Calculated properties

| Crystal | Space group | Method | Formation energy per atom [eV/atom] |
|---|---|---|---|
| Co$_{3}$Ni$_{3}$SSn$_{4}$Te$_{3}$ | Cm | SevenNet-l3i5 (machine-learned potential) | -0.2 |